According to rev-vdW-DF2//r2SCAN+rVV10, SiMe4 adsorbed on hydroxylated monoclinic HfO2(001), with 7.6 bridging OH per nm² (adsorbed without dissociation, 0.95/nm²) (remark: not checked against measurements) has an E_ads (negative for stable adsorption) of -0.43 eV.
At the ωB97M-V//r2SCAN+rVV10 level, CHF3 on Ge(100)-(2×1) where every dimer carries one OH on one atom and one H on the other, the OH always on the same side of the row (adsorbed without dissociation, 0.78/nm²) (remark: not checked against measurements) shows an E_ads (negative for stable adsorption) of -0.38 eV.